Li2CuP in F-43m | r2SCAN+D4 | calculated band gap: 1.52 eV
RbLiSe in P4/nmm, in the KLiSe lattice | HSE06 | calculated band gap: 3.82 eV
Hf2TiRh3 in P4/mmm | LDA | calculated band gap: 0.00 eV
In4PAsSb2 in R3m, P = 0.5 GPa | GAM | calculated band gap: 0.00 eV
VIr2Rh in P4/mmm | PBEsol | calculated band gap: 0.00 eV
NbCu3 in P63/mmc | PBEsol | calculated band gap: 0.00 eV
WRh in P4/nmm, in the WAg lattice | LDA | calculated band gap: 0.00 eV; vs experiment: unstrained WRh (phase not stated): band gap 0 eV (a metal, no gap)
HfNb2O4 in I41/amd, on the lattice of HfV2O4 | r2SCAN | calculated band gap: 0.00 eV
CaMg5Sb4 in P-3m1 | mBJ | calculated band gap: 0.82 eV
SnSi5 in I-4m2, +2.4% [110] uniaxial strain | WC | calculated band gap: 0.17 eV
Pb4Sn2SeSTe4 in Cm | SG4 | calculated band gap: 0.17 eV
SrCa5P3At3 in Cm, at 1.5 GPa | HSE06 | calculated band gap: 2.40 eV
GaBrI2 in P-1, P = 2 GPa | HSE06+D3 | calculated band gap: 2.77 eV
CoPt2Cu in C2/m | HSE06 | calculated band gap: 0.00 eV
WRuIr2 in P4/mmm | HISS | calculated band gap: 0.00 eV
MgCdZn3S5 in R3m, -2% biaxial strain in the (0001) plane | r2SCAN | calculated band gap: 2.28 eV
Sn3S5Te in P3m1, in the Zr3S5Te lattice | rev-vdW-DF2 | calculated band gap: 0.00 eV
Cd2OTe in I-42d, biaxially strained by +1.5% in the (001) plane | LDA | calculated band gap: 0.00 eV
BaBiAs in P21/m | HSE06 | calculated band gap: 0.00 eV
SrMgCu2Cd2 in P-3m1 | r2SCAN | calculated band gap: 0.00 eV
Mg2GeO4 in Imma, at 8 GPa | PBEsol | calculated band gap: 3.20 eV; vs experiment: Mg2GeO4 (spinel, Fd-3m): optical gap 5.1 eV (film, spectroscopic ellipsometry)
Sr6GeO8 in Fm-3m | PBEsol | calculated band gap: 1.74 eV
Hf2Zr3In in P4/mmm | HSE06 | calculated band gap: 0.00 eV
K2Sn2Se5S in P1 | HSE06 | calculated band gap: 1.93 eV
YScCd in I4mm | PBEsol | calculated band gap: 0.00 eV
ScTiRh in P4/nmm, in the ScTiCu lattice | r2SCAN | calculated band gap: 0.00 eV
TiCrRu5Ir in Amm2, at 16 GPa | r2SCAN+SOC | calculated band gap: 0.00 eV
TiPtSi in F-43m | HSE06 | calculated band gap: 1.70 eV
Al3P2As in P-4m2 | HSE12 | calculated band gap: 2.27 eV
Nb2W3Mo4 in P-3m1 | HSE12s | calculated band gap: 0.00 eV
TiRu3O8 in Immm | r2SCAN | calculated band gap: 0.00 eV
W4Nb7Mo in I4/mmm, in the Ta4Nb7Mo lattice | HSE06 | calculated band gap: 0.00 eV